1. tungsten molybdenum oxide (WMoO6) (P21/m, no. 11): SevenNet-0 (machine-learned potential) atomic volume 14.5 Å³/atom
2. PtNiGeSi (Pm, no. 6), -0.75% [010] uniaxial strain: PBE atomic volume 14.2 Å³/atom
3. PdNiSi2 (P21/m), +1% biaxial strain in the (001) plane: PBE atomic volume 13.8 Å³/atom
4. AgPd (P3m1), -1.2% biaxial strain in the (11-20) plane: PET-OMat-S (machine-learned potential) atomic volume 16.3 Å³/atom